First-principles data

crystal; space group; case; method; result; expt.
BaBiO6Sb; P312; -; PET-OMat-S (machine-learned potential); "mean phonon thermal conductivity κ_ph at a temperature of 300 K 3.976 W/(m·K); basal-plane (⊥ c) lattice thermal conductivity at T = 300 K 4.706 W/(m·K); κ_L along the c axis at 300 K 2.515 W/(m·K); Tr(κ_L)/3 at 300 K with zero isotopic mass variance 3.991 W/(m·K)"; -
wurtzite OZn; -; -1% [11-20] uniaxial strain; PET-OMat-S (machine-learned potential); "mean phonon thermal conductivity κ_ph at a temperature of 300 K 45.30 W/(m·K); basal-plane (⊥ c) lattice thermal conductivity at T = 300 K 42.40 W/(m·K); κ_L along the c axis at 300 K 51.11 W/(m·K); Tr(κ_L)/3 at 300 K with zero isotopic mass variance 49.57 W/(m·K)"; "unstrained OZn (P63mc): thermal conductivity 0.6 W/(cm K), thermal conductivity 54 W/(m K) (single crystal, along c, 300 K); unstrained OZn (wurtzite, P63mc): thermal conductivity 60 W/(m K) (in the basal plane)"
InAl2As3; Imm2; at 2 GPa; PET-OMat-S+D3(BJ) (machine-learned potential); "mean phonon thermal conductivity κ_ph at a temperature of 300 K 19.75 W/(m·K); Tr(κ_L)/3 at 300 K with zero isotopic mass variance 19.77 W/(m·K)"; -
BKN2Na2; I4/mmm; -; r2SCAN meta-GGA; "mean phonon thermal conductivity κ_ph at a temperature of 300 K 3.299 W/(m·K); basal-plane (⊥ c) lattice thermal conductivity at T = 300 K 3.600 W/(m·K); κ_L along the c axis at 300 K 2.695 W/(m·K); Tr(κ_L)/3 at 300 K with zero isotopic mass variance 3.302 W/(m·K)"; -
O4SnTi; I-4m2; -; PET-OMat-S+D3(BJ) (machine-learned potential); "mean phonon thermal conductivity κ_ph at a temperature of 300 K 6.601 W/(m·K); basal-plane (⊥ c) lattice thermal conductivity at T = 300 K 8.360 W/(m·K); κ_L along the c axis at 300 K 3.083 W/(m·K); Tr(κ_L)/3 at 300 K with zero isotopic mass variance 6.625 W/(m·K)"; -
Al2PSb; P3m1; -1.5% [11-20] uniaxial strain; PET-OMat-S (machine-learned potential); "mean phonon thermal conductivity κ_ph at a temperature of 300 K 24.91 W/(m·K); basal-plane (⊥ c) lattice thermal conductivity at T = 300 K 28.16 W/(m·K); κ_L along the c axis at 300 K 18.40 W/(m·K); Tr(κ_L)/3 at 300 K with zero isotopic mass variance 25.29 W/(m·K)"; -
SiGe3C4; P-43m; -; r2SCAN meta-GGA; mean phonon thermal conductivity κ_ph at a temperature of 300 K 183.0 W/(m·K); -
GaO; Immm; -; PET-OMat-S (machine-learned potential); "mean phonon thermal conductivity κ_ph at a temperature of 300 K 10.12 W/(m·K); Tr(κ_L)/3 at 300 K with zero isotopic mass variance 10.17 W/(m·K)"; -